According to PBEsol, a neutral Ca antisite on the In site in Ca₅InSi₂ (Fmmm) (32-atom cell, chemical potentials of the pure elements) has a defect formation energy of 2.15 eV.

At the HSE06 level, a (100) slab of ordered MgS₀.₈Se₀.₂ (I4/mmm) (thickness t = 3.7 Å) shows a theoretical energy band gap of 2.65 eV.

According to r²SCAN, a neutral Al vacancy (site 1 of 2) in Ga2AlP3 (Pm) (24-atom cell) (remark: doubtful: the moment doesn't fit the electron count, so bands are partly filled on this k-mesh) has a net μ_spin per cell of 1.406 Bohr magnetons and a largest local magnetic moment (spin contribution) of 0.245 Bohr magnetons.

According to r²SCAN, the neutral In vacancy (site 3 of 8) in Au₅In₈Sb₂ (Cm) (calculated in a cell of 45 atoms) (remark: doubtful: the result may have an error that comes from the set-up or the analysis) has an average outward movement of the atoms coordinating the defect site of -0.061 Å.

According to PBEsol, FeNi₄Al₃ (Cmmm) (remark: not the ground state) has a K0 of 178 GPa.

At the r²SCAN level, ordered In₀.₈Al₀.₂N (Cm) shows a reciprocal of the direction-averaged inverse hole effective mass of 0.167 m_0.

At the r²SCAN+rVV10 level, the neutral Ru vacancy (next to 8 Al, 1 Co and 5 Ru) in Ru₃CoNiAl₅ (P4mm) (calculated in a cell of 40 atoms) shows an average DOS within approximately ±0.4 eV of the Fermi level of 0.482 states/eV per atom.

According to HSE06, MgTiPd (P4/nmm) (remark: doubtful) has an average DOS within approximately ±0.4 eV of the Fermi level of 0.368 states/eV per atom.

At the HSE06 level, the (100) surface of CdZn4Se4Te (I-4m2) (4.1 Å film) shows an E_vac − E_VBM of 6.00 eV.

According to HSE06, a (100)-oriented film of RuRh₄Pt₄ (approximately 8 Å thick, indexed in the ordered unit cell, with Ni on the outermost Pt sites) has a work function φ of 4.21 eV.

According to PBEsol+DMFT, Cs₂V₅O₁₃ (I4mm) has a largest lasting magnetic moment of any d shell in the paramagnetic regime of 0.828 Bohr magnetons and a maximum short-time (τ = 0) d-shell moment of 1.611 Bohr magnetons.

According to MS-B86bl, Sc3Pt4In (R-3m) has an average DOS within approximately ±0.4 eV of the Fermi level of 0.492 states/eV per atom.

At the HSE06 level, Se-site Sb (site 1 of 2) in BeCdSe₂ (Pna2₁) (1 in every 16 substituted) shows a theoretical largest eigenvalue gap in the neighborhood of the Fermi level of 1.358 eV, a theoretical energy separation between the highest filled and lowest empty states of 0.744 eV, a net μ_spin per cell of 1 Bohr magnetons and a largest local magnetic moment (spin contribution) of 0.221 Bohr magnetons.

According to BEEF-vdW, Mg-site Cu in Ca₄MgAu (F4̄3m) (1 in every 4 substituted) (remark: doubtful: it includes the strain energy of another functional's geometry) has a substitution energy of 0.41 eV.

According to r²SCAN+D3(BJ), a 2D sheet of 3R-tungsten disulphide (2L) has a cleavage energy Ecl of 0.48 J/m².

At the HSE06 level, TaTiPtAl₃ (P6₃mc) (remark: doubtful: it includes the strain energy of another functional's geometry) shows a formation energy per atom of -0.72 eV/atom.

According to r²SCAN, a (110) slab of Zr₅RhZn₄ (P4/mmm) (thickness t = 7.0 Å) has a work function φ of 4.13 eV.

At the r²SCAN level, Mg-site Ge in spinel Mg₂VO₄ (1 in every 8 substituted) shows an average DOS within approximately ±0.4 eV of the Fermi level of 0.214 states/eV per atom, a spin polarization P close to the Fermi level of 99.98 %, a net μ_spin per cell of 6 Bohr magnetons and a largest local magnetic moment (spin contribution) of 1.531 Bohr magnetons.

At the r²SCAN level, the (10-10) surface of Sc3AgIn2 (P-3m1) (12.8 Å film) shows a γ_surf of 1.21 J/m².

At the HSE06 level, ordered Nb₀.₅Ta₀.₅W (Immm) shows an average volume per atom of 16.7 Å³/atom.

At the r²SCAN level, Ti₄CdAg (Pmmn) shows an average DOS within approximately ±0.4 eV of the Fermi level of 0.780 states/eV per atom.

At the PBEsol level, Cu₂ZrS₃ (C2/m) shows a θD from elastic constants of 283.0 K.

At the PBEsol level, a (101̄0) slab of Zr₃Rh₂AuAl₃ (P6̄2m) (thickness t = 6.3 Å) shows a work function φ of 4.00 eV.

According to r²SCAN+SOC, Li substituting for Ag in LaRhAgGa2 (Cmme) (1 in 6) has an average DOS within approximately ±0.4 eV of the Fermi level of 0.506 states/eV per atom.